[r²SCAN ΔSCF on r²SCAN+rVV10 geometries] hydroxylated monoclinic HfO2(-111), with 2.3 terminal OH and 2.3 bridging OH per nm², F atom (bonded to Hf of the surface) of intact adsorbed ClF3, coverage 0.76 per nm² (remark: not checked against measurements; partly dissociated, with a bond stretched by over 18%; at best metastable, as a reacted form is lower): initial-state part of the F 1s shift (relative to F bonded to Cl in gaseous ClF3, 1.71 Å from its heavy neighbour) = -0.92 eV
[r²SCAN+rVV10] amorphous Si₂₈B₆P₄O₇₅ (BPSG, 3 B : 2 P : 14 Si), reaction P=O + NH3 → P(NH2)-OH of one molecule with one P=O bond, at one 1.45 Å bond picked for a low transition state, with the attacked P bonded to O at 1.45, O at 1.56, O at 1.57 and O at 1.58 Å, and the double bond's O to P at 1.45 Å, the 1st of 2 such, with the molecule beside it, before it reacts (remark: the glass is a bond-switching model): distance from the attacked P to the double bond's O = 1.45 Å, interatomic distance from the attacked P center to the N of the reacting molecule = 3.67 Å, separation of the migrating hydrogen from the molecule-derived nitrogen = 1.02 Å, distance from the double bond's O to the transferred H = 3.91 Å
[HISS + transition-state theory with a kT/h prefactor] near-interface Si dangling-bond defect backed by one N and two C at nitrided SiO2 on 4H-SiC(11-20), 0.6 Å into the 4H-SiC from interface 1, total charge 0, reaction: Si• + HF → Si-F + H (remark: one path at one site in one model; the products have a lower arrangement; not checked against measurements): log10(k_rev/s⁻¹) with zero-point energy correction at 125 °C = -3.1, log10(k_rev/s⁻¹) with zero-point energy correction at 400 °C = 3.7
[r²SCAN+rVV10] α-cristobalite SiO₂(101) surface with 4.9 NH₂/nm², band of the wag of NH2 bonded to Hf and Si (the lower in wavenumber of 2 such; one mode per cell) at the reacting site after the step N-H* + HfCl4 → N-HfCl3* + HCl, A_cell = 1.6 nm² (remark: such values missed their lab check in r2SCAN+rVV10; one of several forms of this termination; the product may have lower forms): band position (harmonic approximation) = 896 cm-1
[r2SCAN meta-GGA] amorphous InGaZnO4, Zn atom (bonded to 4 O; 2.90 Å from the defect) at interstitial H (charge -1; as a hydroxyl; nearest metals Zn at 2.4 Å, Ga at 2.5 Å, Ga at 2.7 Å, Zn at 2.9 Å and Zn at 2.9 Å) (remark: such values missed their lab check; a learned potential made the glass; it may ionize in a larger cell; metals trap two of the electrons, and in HSE06 such forms are almost never as stable as charge +1): QCC C_Q for Zn-67 = 26.6 MHz, quadrupolar asymmetry = 0.45
[HSE06 hybrid DFT] Ta on Zr's site beside an adatom of H in free-standing monolayer 1T-ZrS2 (remark: such sites, shapes and spins missed their lab check): total spin magnetization for charge state +2 = 0.0 μB, separation between the Ta atom and its closest neighbour, S, for q = +2 = 2.30 Å, q_Bader(Ta), charge state +2 = 2.28 e, separation between the H atom and its closest neighbour, S, for q = +2 = 1.34 Å, out-of-plane height of H above the monolayer's outer atomic plane in the +2 charge state = 1.26 Å, q_Bader(H), charge state +2 = 0.09 e
[B2GP-PLYP-D3(BJ)//ωB97X-D3(BJ)] gas-phase dissociation InMePh → InMe + Ph (remark: not checked against measurements): bond dissociation energy at 0 K = 1.58 eV
[B2GP-PLYP-D3(BJ)//ωB97X-D3(BJ)] the gas-phase dissociation Ta(CF3)F4 → Ta(CF3)F3 + F (remark: not checked against measurements): bond dissociation energy at 0 K = 5.99 eV
[harmonic transition-state theory on r²SCAN+rVV10//rev-vdW-DF2] surface reaction MoCl₅(ads) + Al(ads) → MoCl₄(ads) + AlCl(ads) on Mo(110) (remark: the same calculation in rev-vdW-DF2 missed its lab check on barriers; close to its periodic image, so may depend on the cell's size; only an estimate, as no saddle converged; further bonds break past the saddle): 200 °C forward rate constant per site at unit coverages, log10(k/s⁻¹) = 7.1, 300 °C forward rate constant per site at unit coverages, log10(k/s⁻¹) = 8.1, 400 °C forward rate constant per site at unit coverages, log10(k/s⁻¹) = 8.8, lg(k_rev/s⁻¹) at 300 °C, site-normalised, unit coverages = -1.2
[rev-vdW-DF2] TiNBr₃(ads) → TiNBr₂(ads) + Br(ads) on TiN(100) with mixed N/Ti termination: r(Ti···Br) of the scissile bond in the transition structure = 3.92 Å, abs(ν_imag) at the TS, rigid slab = 21 cm-1, net Bader charge on the adsorbate in the activated complex = -1.29 e, zero-point vibrational energy correction to the forward reaction barrier = -0.01 eV
[r2SCAN meta-GGA] amorphous mixed oxide of indium, gallium and zinc in the atomic proportions 4:2:3, O atom (bonded to 2 In and 1 Ga; 3.10 Å from the defect) at an O vacancy holding two H (charge +2; as one H on metal and a hydroxyl; the missing O was bonded to 1 In, 1 Ga and 2 Zn; nearest metals Ga at 1.8 Å, Zn at 2.1 Å, In at 2.5 Å, Zn at 2.9 Å and Zn at 3.5 Å) (remark: such values missed their lab check; a learned potential made the glass): oxygen-17 quadrupolar coupling C_Q = 3.96 MHz, quadrupolar asymmetry = 0.48
[r²SCAN+rVV10] a single Pd adatom on Pd(111) (remark: this method missed its lab check on barriers; the slab's magnetism may be an artefact): adatom migration barrier for hopping in the most favourable direction = 0.127 eV
[r²SCAN+rVV10] polar orthorhombic (Pca21) HfO2 with Y on 12.5% of the cation sites, Si on 6.25% of the cation sites and compensating vacancies on 3.12% of the O sites, stress-free, one quasi-random Hf26Y4Si2O62 cell, lowest unconstrained path found for polarization reversal in 32 formula units (remark: the polar phase is strongly distorted): volume per cation at the transition state = 33.77 Å³, calculated band gap (at the transition state) = 4.39 eV
[DFT (PBEsol)] ZrO₂ + 6.25 at.% Ti (cation basis), orthorhombic Pbca, antipolar, fully relaxed, single Zr₃₀Ti₂O₆₄ SQS (remark: not checked against measurements): relative energy (polar Pca2_1 phase = 0) = -8.2 meV per formula unit
[rev-vdW-DF2] the reaction Ta(Cp)* → Ta* + (Cp)* on Al-terminated Al3Ta(110) (remark: this method missed its lab check): reaction barrier measured from the adsorbed reactant = 2.62 eV
[transition-state theory with Eckart tunneling on PW6B95-D3(BJ)//ωB97X-D3(BJ)] gas-phase abstraction reaction of SiH₂Cl₂ with SiH₃ to give SiH₂Cl and SiH₃Cl: log10 of the bimolecular rate constant in cm³/(molecule·s) at 100 °C (high-pressure limit) = -21.7, log10 of the bimolecular rate constant in cm³/(molecule·s) at 200 °C (high-pressure limit) = -19.9, log10 of the bimolecular rate constant in cm³/(molecule·s) at 300 °C (high-pressure limit) = -18.6, log10 of the bimolecular rate constant in cm³/(molecule·s) at 400 °C (high-pressure limit) = -17.8
[PBE0-D3(BJ)//ωB97X-D3(BJ)] the reactant complex of the gas-phase protolysis Rh(cod)Cp + HCl → Rh(cod)Cl + CpH, singlet; cod: 1,5-cyclooctadiene (remark: not checked against measurements): ΔH_298 with respect to the isolated reactants = -29.6 kJ mol⁻¹
[RPBE ΔSCF on r²SCAN+rVV10 geometries] clean (010)-oriented NiSi surface (Pnma convention, b shorter than a and c), surface Ni atom (bonded to 4 Si, and to C and Al of the adsorbate; 0.3 Å above the adsorbate-free surface's top heavy atom) beside intact adsorbed AlMe2Cl, adsorbed at a surface density of 0.89 × 10¹⁴ per cm² (remark: its lab check passed, but had no case like this; the thin slab distorts; the surface is metastable, as it has a lower form; its calibration, in a metal, may not carry over; at best metastable, as a reacted form is lower): Ni 2p3/2 BE (vs. EF, one-point calibration to experiment) = 853.08 eV
[PBEsol ΔSCF on r²SCAN+rVV10 geometries] adsorbate-free Rh (111) facet, C atom (bonded to O and 2 C, and to Rh of the surface; C-O 1.40 Å, C-C 1.44 to 1.51 Å, C-surface Rh 2.08 Å) of intact adsorbed hexafluoroacetylacetone (enol), adsorbed at a surface density of 1.01 × 10¹⁴ per cm² (remark: not checked against measurements): core-level C 1s binding-energy shift (relative to C bonded to O and 2 C in gaseous Hhfac, 1.31, 1.36 and 1.52 Å from its heavy neighbours, after adding the adsorbate-free surface's work function) = -2.95 eV
[HISS] c-diindium trioxide, P_O defect, total magnetic moment 1 μB for q = +2 and 0 μB for q = +1 (remark: it has rearranged away from the named sites; one charge is never the lowest (negative U); this method missed its lab check): ε(1+/2+) − Ev = 2.03 eV, Ec − ε(1+/2+) = 1.52 eV
[B3LYP-D4/C-PCM] third transition state in the aqueous cleavage of the Si-O bond of Si(OH)2F-OSi(OH)3 (a cluster model of SiO2) by NH2OH (by its O), 3 further explicit waters, etchant at 1 mol/L, associative path; at this point: Si-O breaks: d(Si–O) for the bond to the leaving group = 2.229 Å, magnitude of the imaginary frequency ν‡ = 126 cm-1
[harmonic transition-state theory on RPBE//rev-vdW-DF2] reaction Ru(C6H6)(chd)* → Ru(C6H6)* + chd* on Al-terminated RuAl(100), chd: 1,3-cyclohexadiene (remark: a lower path, on which other bonds change too, may exist; a much lower path may exist; no saddle, and the path may rise further; the reactant is unbound in this method, so this means little): lg(k_fwd/s⁻¹) at 200 °C = -26.3, lg(k_fwd/s⁻¹) at 300 °C = -19.5, lg(k_fwd/s⁻¹) at 400 °C = -14.8
[PBEsol (partly with r²SCAN force constants) + T-matrix and Boltzmann transport] zinc-blende GeSi, P_Si defect, ordered approximant, net defect charge +1 e, 1×10²⁶ defects/m³, e-ph scattering omitted (remark: the same calculation in r2SCAN missed its lab check on dopants that give free carriers; the real, disordered material conducts heat much less well): mode-averaged phonon-defect scattering rate at 0.5 THz with only the interatomic force constants (IFCs) perturbed = 0.00035 ns⁻¹, mode-averaged phonon-defect scattering rate at 1 THz with only the interatomic force constants (IFCs) perturbed = 0.0088 ns⁻¹, mode-averaged phonon-defect scattering rate at 1.5 THz with only the interatomic force constants (IFCs) perturbed = 0.073 ns⁻¹, mode-averaged phonon-defect scattering rate at 2 THz with only the interatomic force constants (IFCs) perturbed = 0.52 ns⁻¹, mode-averaged phonon-defect scattering rate at 3 THz with only the interatomic force constants (IFCs) perturbed = 15 ns⁻¹, mode-averaged phonon-defect scattering rate at 4 THz with only the interatomic force constants (IFCs) perturbed = 4.0 ns⁻¹
[PBEsol + defect scattering theory] pentatungsten trisilicide [I4/mcm, No. 140] (remark: not checked against measurements; spin-orbit coupling would change it): Δρ₀ per at% excess W, with W substituting on the 8h Si sublattice, dilute limit = 55.1 micro-ohm cm, ρ₀ per at.% excess Si (dilute, W vacancy at the 4b site) = 121 micro-ohm cm
[r²SCAN+SOC] B20 PtGa, relaxed using the r2SCAN functional: ρ₀ × λ, isotropic constant electron mean free path = 29.4 ×10⁻¹⁶ Ω m²
[RPBE//rev-vdW-DF2] reaction Ru(CH2CHCHCH2)(PhEt)* → Ru(cyclo[C(CHCH3)CHCHCHCHCH])(CH2CHCHCH2)* + H* on Ru(10-11), PhEt: ethylbenzene (remark: the barrier may be far too high, as the path may not begin at the reactant's lowest pose): reaction barrier measured from the adsorbed reactant = 0.96 eV, transition-state level on the energy profile, with the gas-phase reactant as zero = -1.00 eV
[DD-r²SCAN] beta-Si3N4 [P63/m], Re on Si's site, net spin 2 μB at charge +1 and 1 μB at charge 0: mass-weighted lattice relaxation ΔQ between the +1 and 0 charge states = 1.74 amu^½ Å, ΔR_max between charge states +1 and 0 = 0.11 Å
[HSE06 on r²SCAN+rVV10 geometries] HfO₂ in the polar orthorhombic Pca2_1 structure with Gd replacing 3.12% and Sc replacing 3.12% of the cations, charge-balanced by vacancies on 1.56% of the O sites, 0 GPa, one Hf₃₀GdScO₆₃ quasirandom supercell, spatially uniform +P to −P switching, tetragonal pathway (remark: not checked against measurements): ferroelectric switching barrier = 62.9 meV per formula unit
[r2SCAN meta-GGA] substitutional F at the O site in a-InGaZnO with In:Ga:Zn = 3:1:2, O site, pre-defect bonds to In of 2.03/2.05/2.08 Å, EF = EC, vs. ½F₂ and ½O₂ (remark: a learned potential made the glass; not checked against measurements; one site in one model; in a larger cell the conduction band may take its electrons): charged-state formation energy (q = -1) = 1.03 eV
[r²SCAN+rVV10] Hf-alloyed SrTiO₃ perovskite with 5 Hf on the Ti sublattice per 8 formula units, single SQS, zero stress, space group P1, pseudocubic axes with a ≤ b ≤ c (remark: not checked against measurements): unit cell parameter a = 4.008 Å, b-axis length = 4.015 Å, unit-cell dimension c = 4.018 Å, cell volume per formula unit = 64.65 Å³, avg. ∠M–X–M (X = anion linking MX₆ octahedra) = 162.7 deg, largest departure of a unit-cell angle from 90° = 0.1 deg
[rev-vdW-DF2] reaction Ti(Cp)* → Ti* + (Cp)* on Si/Ti-terminated C54-TiSi2(131) (axes a < b < c) (remark: this method puts whole depositions too far uphill): reaction energy at infinite separation of the adsorbed species = 0.65 eV
[RPBE-D3//r²SCAN+rVV10] RuO4 adsorbed on amorphous Al2O3 with 7.2 OH per nm², coverage 0.90 per nm², intact (remark: not checked against measurements; one small patch, and a learned potential made the glass; the surface is metastable, as it has a lower form): E_ads (negative for stable adsorption) = -0.76 eV